First-principles data

tetragonal Zr2RuZn (P4/mmm, tetragonal) by r²SCAN -> density of electronic states g(E) within roughly 0.2 eV on either side of the Fermi level 0.399 states/eV per atom